Relaxed structures from a DFT study of an ordered monolayer of the carboxylic acid C12H22O2 (R-COOH → RCOO* + H*, R = undec-10-enyl, H* on a surface anion) on bare GaN(10-10)

They can include metastable forms, forms that only their symmetry keeps from distorting, and reference structures, such as a clean host or a free molecule. Many lattices were held, and may come from another functional. Learned potentials proposed many of the starting structures, and made any amorphous part.

A slab (24 C, 40 Ga, 44 H, 40 N and 4 O atoms), relaxed in rev-vdW-DF2 with the first 40 atoms held:
152
Lattice="-13.6372 -1.5158 0 -0.3234 -6.0632 0 0 0 42" pbc="T T F"
N -5.444 -6.62 1
N -13.497 -5.104 1
N -2.652 -5.104 1
N -10.705 -3.588 1
N -7.912 -2.072 1
Ga -12.642 -6.679 1.248
Ga -9.85 -5.163 1.248
Ga -7.057 -3.647 1.248
Ga -4.265 -2.131 1.248
Ga -1.473 -0.616 1.248
Ga -4.343 -5.317 1.797
Ga -12.396 -3.802 1.797
Ga -1.551 -3.802 1.797
Ga -9.604 -2.286 1.797
Ga -6.812 -0.77 1.797
N -10.855 -6.64 1.881
N -8.063 -5.125 1.881
N -5.271 -3.609 1.881
N -13.324 -2.093 1.881
N -2.479 -2.093 1.881
N -4.051 -5.856 3.729
N -12.104 -4.341 3.729
N -1.259 -4.341 3.729
N -9.312 -2.825 3.729
N -6.519 -1.309 3.729
Ga -11.179 -6.043 3.779
Ga -0.334 -6.043 3.779
Ga -8.387 -4.527 3.779
Ga -5.595 -3.012 3.779
Ga -2.803 -1.496 3.779
N -12.261 -7.38 4.649
Ga -5.745 -6.065 4.622
N -9.469 -5.864 4.649
Ga -2.953 -4.549 4.622
N -6.677 -4.348 4.649
Ga -11.006 -3.033 4.622
Ga -0.161 -3.033 4.622
N -3.885 -2.832 4.649
Ga -8.214 -1.517 4.622
N -1.093 -1.316 4.649
Ga -12.569 -6.812 6.512
N -5.443 -6.629 6.486
Ga -9.774 -5.304 6.516
N -13.5 -5.096 6.488
N -2.652 -5.095 6.515
Ga -6.989 -3.781 6.511
N -10.694 -3.582 6.492
Ga -4.18 -2.283 6.526
N -7.922 -2.068 6.495
Ga -1.401 -0.756 6.527
Ga -7.15 -6.807 7.392
N -10.872 -6.627 7.427
Ga -4.36 -5.325 7.414
N -8.075 -5.086 7.441
Ga -12.404 -3.77 7.39
Ga -1.552 -3.76 7.42
N -5.291 -3.608 7.429
Ga -9.612 -2.271 7.437
N -13.333 -2.053 7.433
N -2.497 -2.058 7.458
N -12.089 -4.349 9.216
N -6.516 -1.329 9.224
Ga -11.121 -6.037 9.293
N -4.062 -5.893 9.334
Ga -8.436 -4.569 9.326
N -1.225 -4.339 9.33
Ga -5.554 -3.019 9.288
Ga -0.055 -0.029 9.319
N -9.304 -2.823 9.355
Ga -2.76 -1.535 9.419
Ga -3.021 -4.422 9.963
N -12.252 -7.388 10.147
Ga -11.047 -3.038 10.143
Ga -0.161 -2.909 10.131
Ga -8.239 -1.387 10.123
Ga -5.788 -6.094 10.156
N -9.492 -5.843 10.227
N -6.669 -4.378 10.164
N -3.909 -2.841 10.215
N -1.082 -1.298 10.247
H -12.424 -7.093 11.118
H -6.844 -4.078 11.132
O -13.017 -4.99 11.898
O -7.448 -1.901 11.892
O -11.212 -3.597 12.018
O -5.522 -0.689 12.016
C -6.305 -1.635 12.4
C -11.963 -4.539 12.465
H -7.284 -4.074 13.069
H -4.944 -3.069 13.098
H -12.129 -7.176 13.245
C -5.83 -2.548 13.513
H -10.442 -5.249 13.727
C -11.541 -5.159 13.776
H -0.635 -4.396 13.866
C -6.92 -3.524 13.955
H -0.344 -0.807 13.968
C -12.194 -6.5 14.118
H -8.05 -5.932 14.258
H -7.795 -2.944 14.297
H -5.447 -1.925 14.341
C -13.64 -6.426 14.611
H -11.748 -4.407 14.563
H -5.703 -5.171 14.704
H -11.584 -6.982 14.903
C -0.248 -0.234 14.912
H -2.673 -5.758 15.014
C -6.572 -4.562 15.024
H -2.345 -2.175 15.122
C -7.805 -5.449 15.227
H -8.666 -4.785 15.443
H -9.022 -1.586 15.376
H -13.675 -5.807 15.53
H -13.16 -2.306 15.543
C -1.592 -0.205 15.639
H -6.288 -4.075 15.975
C -2.087 -1.598 16.032
H -6.632 -1.191 16.105
C -7.761 -6.525 16.312
H -10.431 -3.359 16.295
C -8.788 -1.179 16.38
H -1.254 -2.145 16.515
H -4.141 -1.075 16.524
H -9.898 -6.491 16.58
H -1.81 -5.654 16.556
H -4.035 -3.582 16.637
C -3.273 -1.577 16.996
H -11.863 -5.327 17.07
H -8.124 -3.058 17.233
H -7.517 -6.071 17.29
C -10.288 -2.975 17.325
C -8.915 -2.303 17.406
C -3.674 -2.969 17.485
H -11.081 -2.22 17.482
H -2.773 -3.485 17.869
H -3.008 -0.954 17.872
C -11.774 -4.866 18.064
H -9.641 -4.829 18.227
H -5.666 -2.471 18.233
C -10.494 -4.127 18.32
H -8.749 -1.904 18.426
H -13.706 -5.524 18.645
C -4.734 -2.941 18.595
C -12.797 -4.979 18.914
H -7.147 -4.248 19.127
C -5.026 -4.299 19.159
H -4.145 -4.9 19.423
C -6.241 -4.813 19.365
H -10.478 -3.742 19.355
H -4.355 -2.289 19.409
H -6.378 -5.81 19.792
H -12.763 -4.534 19.913
